Calculations on In_Hf point defect close to the interface of amorphous HfO2 on amorphous InGaZn4O7 (a-HfO2 side, 6.0 Å from interface 2, site with 6 O nearest neighbors) with HSE06 (remark: one site in one model; shallow levels aren't counted) yield an energetically favored charge state with the Fermi level at the top of the valence band of amorphous InGaZn4O7 of 1 e and a most stable charge state when EF lies at the CBM of a-InGaZn4O7 of -1 e.